{"compound": "titanium", "space_group": "P63/mmc, no. 194", "system": "vacancy-trapped helium, vacancies in equilibrium, under 1 bar of He, if no compound forms", "method": "PBEsol on rescaled r2SCAN geometries", "remark": "not checked against measurements", "log₁₀ ceq (dissolved He atoms per host atom, T = 100 °C)": -55.1, "log₁₀ ceq (dissolved He atoms per host atom, T = 400 °C)": -32.7, "log₁₀ ceq (dissolved He atoms per host atom, T = 800 °C)": -22.3}
{"compound": "Ti2AlC", "space_group": "P63/mmc, no. 194", "system": "one N atom captured by the Ti monovacancy, N next to 2 Al and 2 Ti, one Al atom moved from its own site to a site of Ti", "method": "PBEsol on rescaled r2SCAN geometries", "remark": "not checked against measurements; the lone vacancy reconstructs, with one Al atom moved from its own site to a site of Ti", "interstitial N–vacancy binding energy without zero-point correction (positive = attractive) [eV]": 0.14, "trapping energy of interstitial nitrogen at the vacancy (positive if trapping is favourable, including r2SCAN zero-point energy) [eV]": 0.16}
{"compound": "alpha-germanium", "system": "substitutional niobium, at the measured lattice, charge -1, spin 1, about Td symmetry, nucleus: Ge with 3 Ge at 2.44 Å and 1 Nb at 2.53 Å, 2.53 Å from the atom with the most spin, mean of 4 alike", "method": "PBEsol on HSE06 geometries", "net spin within the atom's Voronoi cell [electrons]": 0.047}
{"compound": "α-cristobalite SiO2(101) with 4.9 single silanols per nm²", "system": "band of the Si-O stretch of OH bonded to Hf and Si (one mode per cell) at the reacting site before the step O-HfCl3* + N2H4 → O-HfCl2(NHNH2)* + HCl (earlier: HfCl4 binds at O-H and loses Cl as HCl), 1.6 nm² cell", "method": "PBEsol", "⟨d⟩ of the stretching bonds [Å]": 1.685}
{"compound": "a 2-atom Re cluster on monolayer WS2", "system": "lowest form found, unreacted with the surface", "method": "HSE06+D3(BJ)//r2SCAN+rVV10", "remark": "the same calculation in r2SCAN+rVV10 missed its lab check; the intact adatom is only metastable; rests on an intact structure that is metastable against reacting with the surface", "Eb = [n E_adatom/slab − E_cluster/slab − (n − 1) E_slab]/n [eV]": 1.53, "energy to remove one atom from the cluster as an isolated adatom [eV]": 3.06}
{"compound": "B atom inserted into amorphous TaB2", "system": "relaxed from the largest voids, mean over sites", "method": "r²SCAN", "remark": "a learned potential made the glass", "Bader partial charge of boron at rest, not at the saddle point [e]": -0.52, "Bader volume of B at rest [Å3]": 8.2, "magnetic moment of B at rest [μB]": 0, "nearest-neighbor distance of B in the relaxed structure [Å]": 1.71}
{"compound": "the reaction CH3CH(CH3)OH* → CH3CH(CH3)O* + H* on Mo(110) precovered with 10.7 F per nm²", "system": "1.12 nm² cell", "method": "harmonic transition-state theory on r2SCAN+rVV10//rev-vdW-DF2", "remark": "the same calculation in rev-vdW-DF2 missed its lab check on clean surfaces' barriers; the layer has a lower arrangement that the search missed; the barrier may be too high, as the path starts above the reactants' lowest state; any barrier to entering the layer is left out; may be too fast, as any rise to the separated fragments isn't counted", "log10 of the reactive sticking coefficient at 300 °C, neglecting site blocking by the layer": 0.0}
{"compound": "F-terminated m-HfO2(-111) (18.3 F nm⁻²)", "system": "reaction Hf* + 4 F* + iPrOH(g) → Hf vacancy + HfF3(OiPr)(g) + HF(g) at a top Hf atom (originally bonded to 6 F; already out on the surface, 6.3 Å from its lattice site), in a rebuilt form of the surface, 1.31 nm² cell", "method": "rev-vdW-DF2//r2SCAN+rVV10", "remark": "r2SCAN+rVV10 missed its lab check on which materials etch; the surface has many rebuilt forms, and lower ones may exist; the surface is metastable, as it has a lower form", "overall reaction energy per atom removed [eV]": 2.33}
{"compound": "Hf(NH3)F4(ads) → Hf(NH3)F3(ads) + F(ads) on HfN(100) with mixed Hf/N termination", "method": "optB88-vdW//rev-vdW-DF2", "remark": "the same calculation in rev-vdW-DF2 missed its lab check", "activation barrier relative to the adsorbed reactant [eV]": 1.19}
{"compound": "the reaction CH2OH* → CHOH* + H* on Al-terminated NiAl(100)", "method": "rev-vdW-DF2", "transition-state C–H bond length for the bond being broken [Å]": 2.02, "absolute value of the transition-state imaginary frequency, frozen slab [cm⁻¹]": 428, "Q_ads^TS (Bader, net) [e]": -1.06, "ΔZPE‡ (forward) [eV]": -0.17}
{"compound": "lone Al adatom at a square-microfaceted A step on Hf(0001)", "method": "transition-state theory on r2SCAN+rVV10 with PBEsol's prefactor", "remark": "this method missed its lab check on barriers; the slab's magnetism may be an artefact", "ledge-diffusion hop rate per path along the step bottom at 25 °C [s⁻¹]": 1500, "ledge-diffusion hop rate per path along the step bottom at 100 °C [s⁻¹]": 130000, "ledge-diffusion hop rate per path along the step bottom at 250 °C [s⁻¹]": 2e+07, "ledge-diffusion hop rate per path along the step bottom at 400 °C [s⁻¹]": 3.4e+08}
{"compound": "SiH3CH3 adsorbed on Co/Si-terminated CoSi(100) precovered with 1.9 (Cp) per nm²", "system": "1.56 nm² cell", "method": "optB88-vdW//rev-vdW-DF2", "remark": "the same calculation in rev-vdW-DF2 missed its lab check on clean surfaces; it may split as it lands; the clean surface's cell may differ in width", "shift in adsorption energy vs. the clean surface (positive if weaker) [eV]": -0.06}